{"compound": "CaO", "system": "no spin", "method": "r²SCAN", "theoretical density [g/cc]": 3.38, "E_coh [eV per atom]": 5.68, "expt.": "CaO (Fm-3m): cohesive energy = 5.5 eV per atom (from formation heats); CaO (cubic, Fm-3m): density = 3.34 g/cm³ (298 K)"}
{"compound": "Y2CICl", "space_group": "#156", "method": "rev-vdW-DF2", "theoretical density [g/cc]": 4.84, "formation energy ΔEcp relative to the most competing phases [meV atom⁻¹]": 25}
{"compound": "NaW3C2N2", "space_group": "P63/mmc", "method": "r²SCAN", "theoretical density [g/cc]": 12.21, "formation energy ΔEcp relative to the most competing phases [meV atom⁻¹]": 19, "E_coh [eV per atom]": 6.59, "N(EF) [per eV per atom]": 0.30}
{"compound": "BeCdSi2As4", "space_group": "#82", "method": "r²SCAN", "theoretical density [g/cc]": 4.64, "formation energy ΔEcp relative to the most competing phases [meV atom⁻¹]": 44, "E_coh [eV per atom]": 3.42}
{"compound": "In17Mo2TcSbO36", "space_group": "#1", "method": "r²SCAN", "theoretical density [g/cc]": 7.00, "formation energy ΔEcp relative to the most competing phases [meV atom⁻¹]": 38, "E_coh [eV per atom]": 4.69}
{"compound": "Nb5Ge2B", "space_group": "I4/mcm", "method": "r²SCAN", "theoretical density [g/cc]": 8.29, "formation energy ΔEcp relative to the most competing phases [meV atom⁻¹]": 71, "E_coh [eV per atom]": 6.31, "N(EF) [per eV per atom]": 0.46}
{"compound": "TlCaVO4", "space_group": "#62", "method": "r²SCAN", "theoretical density [g/cc]": 5.77, "formation energy ΔEcp relative to the most competing phases [meV atom⁻¹]": 18, "E_coh [eV per atom]": 5.43}
{"compound": "La6Ce3N10", "space_group": "C2/m", "method": "GGA-PBEsol", "theoretical density [g/cc]": 6.76}
{"compound": "TlYTeSe", "space_group": "#11", "method": "r²SCAN+rVV10", "theoretical density [g/cc]": 6.63, "formation energy ΔEcp relative to the most competing phases [meV atom⁻¹]": -3, "E_coh [eV per atom]": 4.39}
{"compound": "Cs2NaScH6", "space_group": "#225", "method": "r²SCAN+rVV10", "theoretical density [g/cc]": 3.17, "E_coh [eV per atom]": 2.50}
{"compound": "Co2Sn3Te3", "space_group": "#14", "method": "r²SCAN+rVV10", "theoretical density [g/cc]": 7.55, "formation energy ΔEcp relative to the most competing phases [meV atom⁻¹]": 8, "E_coh [eV per atom]": 3.72, "expt.": "CoSn1.5Te1.5 (alloy, trigonal, R-3): density = 7.5 g/cm³ (calculated from X-ray cell)"}
{"compound": "Nb4CoGa", "space_group": "#124", "method": "r²SCAN", "theoretical density [g/cc]": 8.48, "formation energy ΔEcp relative to the most competing phases [meV atom⁻¹]": 32, "E_coh [eV per atom]": 5.75, "N(EF) [per eV per atom]": 0.85}
{"compound": "CaFe2O4-type MgAl2O4", "method": "r²SCAN+rVV10", "theoretical density [g/cc]": 3.98, "formation energy ΔEcp relative to the most competing phases [meV atom⁻¹]": 80, "E_coh [eV per atom]": 6.18, "expt.": "MgAl2O4 (Fd-3m): cohesive energy = 6.101 eV per atom; MgAl2O4 (spinel, Fd-3m): density = 3.58 g/cm³"}
{"compound": "LiMgNi2Al3", "space_group": "#107", "method": "r²SCAN", "theoretical density [g/cc]": 3.84, "E_coh [eV per atom]": 3.73, "N(EF) [per eV per atom]": 0.299}
{"compound": "Rb8Mo3O12(AsO4)", "space_group": "#2", "method": "r²SCAN", "theoretical density [g/cc]": 3.84, "formation energy ΔEcp relative to the most competing phases [meV atom⁻¹]": 37, "E_coh [eV per atom]": 4.63}
{"compound": "Mn3SnN antiperovskite", "method": "r²SCAN", "theoretical density [g/cc]": 7.21, "formation energy ΔEcp relative to the most competing phases [meV atom⁻¹]": -8, "E_coh [eV per atom]": 3.87, "N(EF) [per eV per atom]": 0.32}
{"compound": "La7Mg5Hf3TaO24", "space_group": "#1", "method": "revTPSS", "theoretical density [g/cc]": 7.03}
{"compound": "Rb2Si4O9", "space_group": "P63/m", "method": "r²SCAN", "theoretical density [g/cc]": 3.77, "formation energy ΔEcp relative to the most competing phases [meV atom⁻¹]": 6, "E_coh [eV per atom]": 5.90, "expt.": "Rb2Si4O9 (amorphous): density = 2.862 g/cm³"}
{"compound": "La5Zn3P3O5Br2", "space_group": "#129", "method": "r²SCAN+rVV10", "theoretical density [g/cc]": 5.91, "formation energy ΔEcp relative to the most competing phases [meV atom⁻¹]": 4, "E_coh [eV per atom]": 5.52}
{"compound": "Co3Au3HgSn4", "space_group": "#12", "method": "r²SCAN", "theoretical density [g/cc]": 11.96, "formation energy ΔEcp relative to the most competing phases [meV atom⁻¹]": 180, "E_coh [eV per atom]": 3.34, "N(EF) [per eV per atom]": 0.35}
{"compound": "LiNb6N3S6", "space_group": "#162", "method": "r²SCAN", "theoretical density [g/cc]": 5.19, "formation energy ΔEcp relative to the most competing phases [meV atom⁻¹]": 104, "E_coh [eV per atom]": 5.78, "N(EF) [per eV per atom]": 0.28}
{"compound": "orthorhombic Cd2SnO4", "method": "r²SCAN", "theoretical density [g/cc]": 7.62, "formation energy ΔEcp relative to the most competing phases [meV atom⁻¹]": -15, "E_coh [eV per atom]": 3.92}
{"compound": "Y2AlC", "space_group": "#194", "method": "r²SCAN", "theoretical density [g/cc]": 4.07, "formation energy ΔEcp relative to the most competing phases [meV atom⁻¹]": 209, "E_coh [eV per atom]": 5.19, "N(EF) [per eV per atom]": 0.63}
{"compound": "Ti3Al", "space_group": "P63/mmc", "method": "GGA-PBEsol", "theoretical density [g/cc]": 4.39, "formation energy ΔEcp relative to the most competing phases [meV atom⁻¹]": -45, "N(EF) [per eV per atom]": 0.58, "expt.": "density = 4.2 g/cm³"}